First-principles data

* Mn/Pt(111) (single adatom, B step, triangular microfacet): r2SCAN+rVV10 (remark: the slab's magnetism may be an artefact) energy change for attachment to the step from the lower terrace, relative to the terrace site -0.740 eV
* lone aluminum adatom at an A step on Al(111) whose edge has silver in every second site: r2SCAN+rVV10 (remark: the adatom is metastable, as it's lower once it enters or rearranges the surface; the added element's arrangement is assumed) energy change for attachment to the step from the lower terrace, relative to the terrace site -0.839 eV
* single bismuth adatom at an A-type step, with its square microfacet, on Re(0001): RPBE energy change for attachment to the step from the lower terrace, relative to the terrace site -0.921 eV
* Cr/Hf(0001) (single adatom, B step, triangular microfacet): DFT (PBEsol) energy change for attachment to the step from the lower terrace, relative to the terrace site -0.674 eV
* Sb/Au(100), single adatom at a close-packed step: DFT (PBEsol) energy change for attachment to the step from the lower terrace, relative to the terrace site 0.080 eV
* Ta/Rh(100), single adatom at a close-packed step: RPBE energy change for attachment to the step from the lower terrace, relative to the terrace site -0.380 eV
* single magnesium adatom at an A-type step, with its square microfacet, on Os(0001): r2SCAN+rVV10 energy change for attachment to the step from the lower terrace, relative to the terrace site -0.993 eV
* Nb/W(110), single adatom at a close-packed step: RPBE energy change for attachment to the step from the lower terrace, relative to the terrace site -0.601 eV